First-principles data

At the HSE06 hybrid DFT level, a cadmium-for-gallium substitution in GaGeNaO4 [I-4] (1 out of 5) shows a theoretical largest gap near EF of 3.696 eV, a theoretical highest occupied to lowest unoccupied eigenvalue gap of 0.263 eV, a net spin magnetization integrated over the cell of 1 Bohr magnetons and a maximum atom-resolved spin moment of 0.201 Bohr magnetons.
At the PET-OMAD-S (machine-learned potential) level, a neutral Sc vacancy in Sc2CS [R-3m] (28-atom cell, from the pure elements) shows an E_f of 7.27 eV.